First-principles data

r2SCAN gives YCuSeS (P3m1, #156) a net magnetic moment of 0.00 μB/atom.

r2SCAN+D4 gives HfGeSe3 (R3m) a net magnetic moment of 0.00 μB/atom.

r2SCAN gives RbBaSb (Pnma) a density of 4.15 g/cm³, an energy above competing phases of 6 meV/atom and a cohesive energy of 2.77 eV/atom.

r2SCAN+rVV10 gives a (0001)-oriented GaSe surface (P-6m2, #187) a surface energy of 0.13 J/m2.